First-principles data

Task: estimate the r2SCAN result for the (010) face of BaHOBr [Pnma] (10.8 Å thin film).
Answer: electron affinity χ 1.09 eV

Q: What does HSE12s give for the (110) face of Cs₂SeCl₆ [Fm3̄m] (10.9 Å thin film)?
A: The electron affinity χ is 3.66 eV.

Q: What does LAK give for the (100) surface of SnGe4Si [I-4m2] (6.1 Å film, hydrogen-capped)?
A: The electron affinity χ is 3.09 eV.

Q: What does PBEsol give for an ultrathin sheet of Hf₂ZrS₄Se₂?
A: The electron affinity χ is 5.20 eV.

Task: estimate the r2SCAN-L result for a sheet of Cu2CrS4 [I-42m] (2 layers).
Answer: electron affinity χ 5.13 eV

Q: What does SCAN+rVV10 give for the (100) face of Rb₂KTcO₄ [I4̄] (9.5 Å thin film)?
A: The electron affinity χ is 2.66 eV.

Task: estimate the PBEsol result for a sulfur substitutional on selenium (site 2 of 3) in a sheet of Hf₂PtSe₃Te₃ (1-in-9 replacement) (remark: doubtful).
Answer: electron affinity χ 4.35 eV

Q: What does r2SCAN give for the (010) face of Ga₃BNAs₃ [Cm] (5.5 Å thin film)?
A: The electron affinity χ is 4.76 eV.